First-principles data

r²SCAN+rVV10 gives AgPbBrCl2 [P2_1/m] a cell volume per atom of 26.5 Å^3/atom.
r²SCAN predicts that intermetallic Ca4AgAu5 [P4/mmm] has a principal EFG component V_zz at the Ag site of 6.31 ×10²¹ V/m² and an EFG asymmetry parameter η at the Ag site of 0.00.
r²SCAN+U gives Mg3FeO6 [R-3] a formation enthalpy of -2.08 eV/atom.
r²SCAN gives intermetallic Sr8Al [I4/mmm] a strontium 4d density of states at the Fermi energy per eV per strontium atom of 0.63 and an aluminum 3p density of states at the Fermi energy per eV per aluminum atom of 0.90.
r²SCAN+U gives MnSi(BO3)2 [R-3] an electron effective mass of 9.20 m0.
r²SCAN predicts that intermetallic Sr2Ga7Sn [P-4m2] has a plasma frequency of 5.58 eV, a v_F,rms of 10.9 ×10⁵ m/s, an interconnect figure of merit ρλ of 18.4 ×10⁻¹⁶ Ω m², a lowest plasma frequency ω_p of 2.44 eV, a largest principal value of ω_p of 6.61 eV and a product of resistivity and electron mean free path along the most favourable axis of 13.5 ×10⁻¹⁶ Ω m².
r²SCAN gives intermetallic Sc6CoGa5 [Cmmm] a formation enthalpy of -0.61 eV/atom.
r²SCAN predicts that intermetallic Ca2Pt4Zn3In [P-4m2] has a shear modulus of elasticity of 25.2 GPa, a modulus of elasticity of 70.0 GPa, a Poisson's ratio of 0.39, a density ρ of 10.1 g/cc, a bulk modulus under hydrostatic loading of 102 GPa and a Ranganathan–Ostoja-Starzewski anisotropy index of 0.27.
r²SCAN gives LaCu2Si [R-3m] a plasma frequency of 4.90 eV, a v_F,rms of 5.20 ×10⁵ m/s, an interconnect figure of merit ρλ of 11.8 ×10⁻¹⁶ Ω m², a lowest plasma frequency ω_p of 3.45 eV, a largest principal value of ω_p of 5.48 eV and a product of resistivity and electron mean free path along the most favourable axis of 9.74 ×10⁻¹⁶ Ω m².
HSE predicts that Y3NS2 [P-3m1] has a calculated E_g of 0.00 eV.
r²SCAN+U predicts that K2CrF6 [P63mc] has an electron effective mass of 28.00 m0.
r²SCAN predicts that Na2MgGeSe4 [I-42m] has a cell volume per atom of 23.8 Å^3/atom.
r²SCAN+rVV10 gives SrAs (strontium arsenide) [Pbca] an electron effective mass of 0.42 m0.
r²SCAN+rVV10 predicts that La4InBiN [Cmcm] has a plasma frequency of 1.77 eV, a v_F,rms of 2.23 ×10⁵ m/s, an interconnect figure of merit ρλ of 39.3 ×10⁻¹⁶ Ω m², a lowest plasma frequency ω_p of 1.56 eV, a largest principal value of ω_p of 2.10 eV and a product of resistivity and electron mean free path along the most favourable axis of 28.6 ×10⁻¹⁶ Ω m².
r²SCAN gives Mn3RhS6 (manganese rhodium sulfide) [R-3] a principal EFG component V_zz at the Rh site of -1.65 ×10²¹ V/m², an EFG asymmetry parameter η at the Rh site of 0.73, a principal EFG component V_zz at the S site of 6.87 ×10²¹ V/m², an EFG asymmetry parameter η at the S site of 0.16, an absolute value of the nuclear quadrupole coupling constant of sulfur of 11.5 MHz and a highest-frequency S NQR line of 5.79 MHz.
r²SCAN predicts that Co4Al3Si (cobalt aluminum silicide) [P4/mmm] has a ratio of absorption cross-section to particle volume for a small sphere suspended in water at wavelengths of 400 to 700 nm of 17 μm²/μm³ and a ratio of absorption cross-section to particle volume for a small sphere suspended in water at wavelengths of 700 to 1350 nm of 9.1 μm²/μm³.